Simulation summary

reaction Ta(NH3)(Cp)* → Ta(Cp)* + NH3* on N-terminated ε-TaN(10-11) by harmonic transition-state theory on RPBE//rev-vdW-DF2 (remark: the barrier may be far too high, as the path may not begin at the reactant's lowest pose) => base-10 logarithm of the forward reaction rate constant in s⁻¹ at 200 °C 11.9, base-10 logarithm of the forward reaction rate constant in s⁻¹ at 300 °C 12.4, base-10 logarithm of the forward reaction rate constant in s⁻¹ at 400 °C 12.8, log10 of the site-normalized backward rate constant in s⁻¹ at unit coverages, 300 °C 0.6
Co(tmeda)Cl₂* + AlCl₃* → Co(tmeda)Cl* + AlCl₄* on the Al/Co-terminated CoAl(110) surface, tmeda: tetramethylethylenediamine by harmonic transition-state theory on optB88-vdW//rev-vdW-DF2 (remark: the same calculation in rev-vdW-DF2 missed its lab check on barriers; the program warned about an electronic state; a lower minimum lies just before the saddle; only an estimate, as no saddle converged; further bonds break past the saddle) => log10 of the forward rate constant in s⁻¹ at 200 °C, per site at unit coverages 6.7, log10 of the forward rate constant in s⁻¹ at 300 °C, per site at unit coverages 7.4, log10 of the forward rate constant in s⁻¹ at 400 °C, per site at unit coverages 8.0
the reaction Ni(EtCp)2* → Ni(cyclo[C(CHCH3)CHCHCHCH])(EtCp)* + H* on Al/Ni-terminated NiAl(110) precovered with 4.9 C2H5 per nm², 1.64 nm² cell by harmonic transition-state theory on optB88-vdW//rev-vdW-DF2 (remark: the same calculation in rev-vdW-DF2 missed its lab check on clean surfaces' barriers; may be too fast, as any rise to the separated fragments isn't counted) => base-10 logarithm of the forward reaction rate constant in s⁻¹ at 200 °C 5.8, base-10 logarithm of the forward reaction rate constant in s⁻¹ at 300 °C 7.1, base-10 logarithm of the forward reaction rate constant in s⁻¹ at 400 °C 8.0, base-10 logarithm of the reaction probability per incident gas molecule at 300 °C, if not blocked by the layer -2.0
reaction Ti(CH3)Cl3* → TiCl3* + CH3* on Al-terminated γ-TiAl(110) precovered with 8.8 Cl per nm², surface cell area 1.37 nm² by harmonic transition-state theory on optB88-vdW//rev-vdW-DF2 (remark: the same calculation in rev-vdW-DF2 missed its lab check on clean surfaces' barriers; the surface itself rearranges; the layer rearranges into a lower form than its reference; an adsorbed state may be short-lived; the layer has a lower arrangement that the search missed; counts from the reactant's rearranged layer; the top may be too high, as its layer is in a higher form than the reactant's; the search may have missed a lower arrangement of the layer; may include a further rebuilding of the surface; the layer is metastable; no saddle, and the path may rise further; may be too fast, as any rise to the separated fragments isn't counted) => base-10 logarithm of the forward reaction rate constant in s⁻¹ at 200 °C -11.1, base-10 logarithm of the forward reaction rate constant in s⁻¹ at 300 °C -7.5, base-10 logarithm of the forward reaction rate constant in s⁻¹ at 400 °C -5.0
reaction HCOOH* → HCO* + OH* on Ru(0001) precovered with 1.9 (MeCp) per nm², surface cell area 1.59 nm² by harmonic transition-state theory on RPBE//rev-vdW-DF2 => base-10 logarithm of the forward reaction rate constant in s⁻¹ at 200 °C 6.9, base-10 logarithm of the forward reaction rate constant in s⁻¹ at 300 °C 7.8, base-10 logarithm of the forward reaction rate constant in s⁻¹ at 400 °C 8.5
reaction Si3H8* → SiH3SiHSiH3* + H* on Si-terminated CoSi2(111) precovered with 2.7 Me-amd per nm², 1.49 nm² cell, Me-amd: N,N'-dimethylacetamidinate by harmonic transition-state theory on optB88-vdW//rev-vdW-DF2 (remark: the same calculation in rev-vdW-DF2 missed its lab check on clean surfaces' barriers; the layer has a lower arrangement that the search missed; the surface itself rearranges; the layer rearranges into a higher form than its reference, and a lower one may exist) => base-10 logarithm of the forward reaction rate constant in s⁻¹ at 200 °C 6.4, base-10 logarithm of the forward reaction rate constant in s⁻¹ at 300 °C 7.4, base-10 logarithm of the forward reaction rate constant in s⁻¹ at 400 °C 8.1, base-10 logarithm of the reaction probability per incident gas molecule at 300 °C, if not blocked by the layer -3.7
reaction HfHCpCl* → HfHCl* + (Cp)* on Hf/N-terminated HfN(100) by harmonic transition-state theory on r2SCAN+rVV10//rev-vdW-DF2 (remark: the same calculation in rev-vdW-DF2 missed its lab check on barriers; close to its periodic image, so may depend on the cell's size; a much lower path may exist; DFT didn't follow the whole path) => base-10 logarithm of the forward reaction rate constant in s⁻¹ at 200 °C -3.1, base-10 logarithm of the forward reaction rate constant in s⁻¹ at 300 °C -0.2, base-10 logarithm of the forward reaction rate constant in s⁻¹ at 400 °C 1.7, log10 of the site-normalized backward rate constant in s⁻¹ at unit coverages, 300 °C 6.2
dissociation of adsorbed CHC(O)CC(O)O into adsorbed CC(O)CC(O)O and H on Ir(100) by harmonic transition-state theory on rev-vdW-DF2 (remark: this method missed its lab check on barriers) => base-10 logarithm of the forward reaction rate constant in s⁻¹ at 200 °C 4.2, base-10 logarithm of the forward reaction rate constant in s⁻¹ at 300 °C 5.8, base-10 logarithm of the forward reaction rate constant in s⁻¹ at 400 °C 6.9, log10 of the site-normalized backward rate constant in s⁻¹ at unit coverages, 300 °C 6.6
reaction Rh(MeCp)(chd)* → Rh(chd)* + (MeCp)* on Rh(211), chd: 1,3-cyclohexadiene by harmonic transition-state theory on r2SCAN+rVV10//rev-vdW-DF2 (remark: the same calculation in rev-vdW-DF2 missed its lab check on barriers; an adsorbate's ring lies on the surface, and has nearly left its metal; no saddle, as the path falls straight to the products; the slab's lower magnetic state isn't used) => base-10 logarithm of the forward reaction rate constant in s⁻¹ at 200 °C 12.1, base-10 logarithm of the forward reaction rate constant in s⁻¹ at 300 °C 12.3, base-10 logarithm of the forward reaction rate constant in s⁻¹ at 400 °C 12.4
the reaction Al(N(CH3)2)(dmap)* → Al(N(CH3)2)* + dmap* on Al-terminated Ni2Al3(10-11), dmap: 1-dimethylamino-2-propoxide by harmonic transition-state theory on rev-vdW-DF2 (remark: this method missed its lab check on barriers) => base-10 logarithm of the forward reaction rate constant in s⁻¹ at 200 °C -6.2, base-10 logarithm of the forward reaction rate constant in s⁻¹ at 300 °C -2.9, base-10 logarithm of the forward reaction rate constant in s⁻¹ at 400 °C -0.6, log10 of the site-normalized backward rate constant in s⁻¹ at unit coverages, 300 °C -1.6
Mo(acac)3* → Mo(CH₃C(O)CC(CH₃)O)(acac)2* + H* on CH₃-modified Mo(110) (CH₃ coverage 4.6 nm⁻²), 1.75 nm² cell, acac: acetylacetonate by harmonic transition-state theory on optB88-vdW//rev-vdW-DF2 (remark: the same calculation in rev-vdW-DF2 missed its lab check on clean surfaces' barriers; may be too fast, as any rise to the separated fragments isn't counted) => base-10 logarithm of the forward reaction rate constant in s⁻¹ at 200 °C 7.5, base-10 logarithm of the forward reaction rate constant in s⁻¹ at 300 °C 8.5, base-10 logarithm of the forward reaction rate constant in s⁻¹ at 400 °C 9.2
reaction RhF6* → RhF5* + F* on Si-terminated MnP-type RhSi(011) (axes b < a < c) precovered with 10.1 F per nm², surface cell area 1.58 nm² by harmonic transition-state theory on optB88-vdW//rev-vdW-DF2 (remark: the same calculation in rev-vdW-DF2 missed its lab check on clean surfaces' barriers; the surface itself rearranges; it may split as it lands; the layer has a lower arrangement that the search missed; the saddle has no imaginary mode on a rigid slab; a structure isn't fully relaxed; the layer rearranges into a higher form than its reference, and a lower one may exist; may include a further rebuilding of the surface; may be too fast, as any rise to the separated fragments isn't counted) => base-10 logarithm of the forward reaction rate constant in s⁻¹ at 200 °C 9.4, base-10 logarithm of the forward reaction rate constant in s⁻¹ at 300 °C 10.1, base-10 logarithm of the forward reaction rate constant in s⁻¹ at 400 °C 10.6
the reaction Ni(iPr-amd)2* → Ni(iPr-amd)* + iPr-amd* on Ni/Si-terminated NiSi(111) precovered with 0.6 iPr-amd per nm², 1.54 nm² cell, iPr-amd: N,N'-diisopropylacetamidinate by harmonic transition-state theory on RPBE//rev-vdW-DF2 (remark: the surface itself rearranges; the layer rearranges into a higher form than its reference, and a lower one may exist; DFT didn't follow the whole path; may be too fast, as any rise to the separated fragments isn't counted; the reactant is unbound in this method, so this means little) => base-10 logarithm of the forward reaction rate constant in s⁻¹ at 200 °C 1.2, base-10 logarithm of the forward reaction rate constant in s⁻¹ at 300 °C 3.4, base-10 logarithm of the forward reaction rate constant in s⁻¹ at 400 °C 4.8
reaction TiCpCl3* → TiCl3* + (Cp)* on Si/Ti-terminated C54-TiSi2(131) (axes a < b < c) by harmonic transition-state theory on r2SCAN+rVV10//rev-vdW-DF2 (remark: the same calculation in rev-vdW-DF2 missed its lab check on barriers; it probably has a faster way to split; DFT didn't follow the whole path) => base-10 logarithm of the forward reaction rate constant in s⁻¹ at 200 °C 0.9, base-10 logarithm of the forward reaction rate constant in s⁻¹ at 300 °C 3.1, base-10 logarithm of the forward reaction rate constant in s⁻¹ at 400 °C 4.6, log10 of the site-normalized backward rate constant in s⁻¹ at unit coverages, 300 °C -11.5, log10 of the reactive sticking coefficient at 300 °C 0.0
reaction Al(N(CH3)2)2(CH3)* → Al(N(CH3)2)(CH3)* + N(CH3)2* on Al-terminated Al3Ti(110) precovered with 8.6 C per nm², surface cell area 1.4 nm² by harmonic transition-state theory on r2SCAN+rVV10//rev-vdW-DF2 (remark: the same calculation in rev-vdW-DF2 missed its lab check on clean surfaces' barriers; the surface itself rearranges; the layer rearranges into a lower form than its reference; the layer has a lower arrangement that the search missed; counts from the reactant's rearranged layer; may include a further rebuilding of the surface) => base-10 logarithm of the forward reaction rate constant in s⁻¹ at 200 °C 7.6, base-10 logarithm of the forward reaction rate constant in s⁻¹ at 300 °C 8.7, base-10 logarithm of the forward reaction rate constant in s⁻¹ at 400 °C 9.4, log10 of the site-normalized backward rate constant in s⁻¹ at unit coverages, 300 °C 3.7
reaction Cu(iPr-amd)* → Cu(CH3CH(CH3)NC(CH2)NCH(CH3)CH3)* + H* on Al/Cu-terminated η2-CuAl(001) (axes b < c < a), iPr-amd: N,N'-diisopropylacetamidinate by harmonic transition-state theory on optB88-vdW//rev-vdW-DF2 (remark: the same calculation in rev-vdW-DF2 missed its lab check on barriers) => base-10 logarithm of the forward reaction rate constant in s⁻¹ at 200 °C 1.6, base-10 logarithm of the forward reaction rate constant in s⁻¹ at 300 °C 3.6, base-10 logarithm of the forward reaction rate constant in s⁻¹ at 400 °C 4.9, log10 of the site-normalized backward rate constant in s⁻¹ at unit coverages, 300 °C 3.3, log10 of the reactive sticking coefficient at 300 °C 0.0
reaction Cu(hfac)(vtms)* → Cu(CF3C(O)CC(CF3)O)(vtms)* + H* on Al-terminated θ-CuAl2(001) precovered with 21.9 Cu per nm², 1.83 nm² cell, hfac: hexafluoroacetylacetonate, vtms: vinyltrimethylsilane, SiC5H12 by harmonic transition-state theory on rev-vdW-DF2 (remark: this method missed its lab check on clean surfaces' barriers; the surface itself rearranges; the layer rearranges into a lower form than its reference; it may split as it lands; counts from the reactant's rearranged layer; the top may be too high, as its layer is in a higher form than the reactant's; the layer is metastable; may be too fast, as any rise to the separated fragments isn't counted) => base-10 logarithm of the forward reaction rate constant in s⁻¹ at 200 °C -4.0, base-10 logarithm of the forward reaction rate constant in s⁻¹ at 300 °C -1.0, base-10 logarithm of the forward reaction rate constant in s⁻¹ at 400 °C 1.0
the reaction Al(CH3CH(CH2)CH3)3* + RuCl2(CO)3* → Al(CH3CH(CH2)CH3)3Cl* + RuCl(CO)3* on Al/Ru-terminated RuAl(110) by harmonic transition-state theory on RPBE//rev-vdW-DF2 (remark: close to its periodic image, so may depend on the cell's size; a much lower path may exist; only an estimate, as no saddle converged) => log10 of the forward rate constant in s⁻¹ at 200 °C, per site at unit coverages -17.1, log10 of the forward rate constant in s⁻¹ at 300 °C, per site at unit coverages -11.7, log10 of the forward rate constant in s⁻¹ at 400 °C, per site at unit coverages -7.9, log10 of the site-normalized backward rate constant in s⁻¹ at unit coverages, 300 °C -11.1
the reaction SiHCl* → SiCl* + H* on Co/Si-terminated CoSi(100) precovered with 13.7 Si per nm², 1.17 nm² cell by harmonic transition-state theory on rev-vdW-DF2 (remark: this method missed its lab check on clean surfaces' barriers; the surface itself rearranges) => base-10 logarithm of the forward reaction rate constant in s⁻¹ at 200 °C 9.3, base-10 logarithm of the forward reaction rate constant in s⁻¹ at 300 °C 9.9, base-10 logarithm of the forward reaction rate constant in s⁻¹ at 400 °C 10.4, log10 of the site-normalized backward rate constant in s⁻¹ at unit coverages, 300 °C 4.1
the reaction SiH3CH3* → CH3* + SiH3* on Si-terminated Mo3Si(110) precovered with 3.7 PF3 per nm², 1.35 nm² cell by harmonic transition-state theory on optB88-vdW//rev-vdW-DF2 (remark: the same calculation in rev-vdW-DF2 missed its lab check on clean surfaces' barriers; the layer rearranges into a higher form than its reference, and a lower one may exist) => base-10 logarithm of the forward reaction rate constant in s⁻¹ at 200 °C -0.1, base-10 logarithm of the forward reaction rate constant in s⁻¹ at 300 °C 2.1, base-10 logarithm of the forward reaction rate constant in s⁻¹ at 400 °C 3.7, log10 of the site-normalized backward rate constant in s⁻¹ at unit coverages, 300 °C 4.9, base-10 logarithm of the reaction probability per incident gas molecule at 300 °C, if not blocked by the layer -8.0
reaction Ni(CH2CHCH2)(Cp)* → Ni(cyclo[CCHCHCHCH])(CH2CHCH2)* + H* on Ni-terminated δ-Ni2Si(100) (axes b < a < c) precovered with 13.4 Si per nm², surface cell area 1.05 nm² by harmonic transition-state theory on optB88-vdW//rev-vdW-DF2 (remark: the same calculation in rev-vdW-DF2 missed its lab check on clean surfaces' barriers; the surface itself rearranges; DFT didn't follow the whole path; may be too fast, as any rise to the separated fragments isn't counted) => base-10 logarithm of the forward reaction rate constant in s⁻¹ at 200 °C 0.9, base-10 logarithm of the forward reaction rate constant in s⁻¹ at 300 °C 2.9, base-10 logarithm of the forward reaction rate constant in s⁻¹ at 400 °C 4.4, log10 of the reactive sticking coefficient at 300 °C 0.0
reaction ZrCl₄* → ZrCl₃* + Cl* on Al-terminated D023-ZrAl₃(110) by harmonic transition-state theory on RPBE//rev-vdW-DF2 => base-10 logarithm of the forward reaction rate constant in s⁻¹ at 200 °C 4.9, base-10 logarithm of the forward reaction rate constant in s⁻¹ at 300 °C 6.4, base-10 logarithm of the forward reaction rate constant in s⁻¹ at 400 °C 7.5, log10 of the site-normalized backward rate constant in s⁻¹ at unit coverages, 300 °C 8.7, log10 of the reactive sticking coefficient at 300 °C -2.0
the reaction cyclo[CH(SiCl)CHCHCHCH]* → cyclo[CH(Si)CHCHCHCH]* + Cl* on Si-terminated HfSi(210) (axes b < c < a) by harmonic transition-state theory on rev-vdW-DF2 (remark: this method missed its lab check on barriers) => base-10 logarithm of the forward reaction rate constant in s⁻¹ at 200 °C 10.5, base-10 logarithm of the forward reaction rate constant in s⁻¹ at 300 °C 10.9, base-10 logarithm of the forward reaction rate constant in s⁻¹ at 400 °C 11.1, log10 of the site-normalized backward rate constant in s⁻¹ at unit coverages, 300 °C 11.6
dissociation of adsorbed CH₃C(CH₂)CH₃ into adsorbed CH₃C(CH)CH₃ and H on Ni(111) by harmonic transition-state theory on optB88-vdW//rev-vdW-DF2 (remark: the same calculation in rev-vdW-DF2 missed its lab check on barriers) => base-10 logarithm of the forward reaction rate constant in s⁻¹ at 200 °C 7.6, base-10 logarithm of the forward reaction rate constant in s⁻¹ at 300 °C 8.6, base-10 logarithm of the forward reaction rate constant in s⁻¹ at 400 °C 9.3, log10 of the site-normalized backward rate constant in s⁻¹ at unit coverages, 300 °C 8.0, log10 of the reactive sticking coefficient at 300 °C -0.2